formula	symmetry	system	functional	remark	result
α-cristobalite SiO2(101) with 4.9 single silanols per nm²	-	loss peak (mostly the umbrella of CH3 bonded to Si) in the infrared difference spectrum (after less before, reacting groups only, field normal to the surface, 20 cm-1 line width) of the step O-SiMe3* + Si2Cl6 → O-Si(SiCl3)Cl2* + SiMe3Cl (earlier: SiMe3(NMe2) binds at O-H and loses NMe2 as HNMe2; SiCl3 = trichlorosilyl), 1.6 nm² cell	r2SCAN+rVV10	such values missed their lab check in r2SCAN+rVV10; the product may have lower forms	harmonic wavenumber 1275 cm-1
CuAu-I ordered In0.5Ga0.5As	P-4m2	Si at the In position neighboring a missing In atom, In and Ga in alternate (001) planes (the real alloy is mostly random), charge -2, Cs symmetry, local vibrational mode: the 3rd highest of 3	r2SCAN meta-GGA	-	isotope shift of the harmonic wavenumber (³⁰Si in place of ²⁸Si at the defect's Si) -9.2 cm-1
atomic H on the Si/Ti-terminated C54-TiSi2(131) surface	-	axes a < b < c, the most weakly bound atom of an adsorbed layer of 9.5 H atoms/nm² (7 per cell), with the others left on the surface, most stable site	rev-vdW-DF2	-	height of H above the clean surface's top atoms 1.00 Å; distance from H to the nearest Si 1.63 Å; distance from H to the nearest Ti 2.00 Å; distance from H to the nearest other H of the layer 2.35 Å; Bader charge of H -0.58 e
reaction of the In2O3 model cluster In(OH)2(H2O)-OIn(OH)2(H2O) with HF2⁻ and NH4⁺ in water that breaks the In–O bond	-	explicit solvation by 3 extra waters, 1 molar etchant in preassociated form, bond from metal to entering group formed first	PBE0-D3(BJ)/SMD//B3LYP-D4	this method missed its lab check; includes the metal's uptake of water; the metal may hold too few waters; forms with a further bridge, which can be much lower, were left out	Gibbs energy of the product complex relative to the separated reactants (25 °C) -46.4 kJ/mol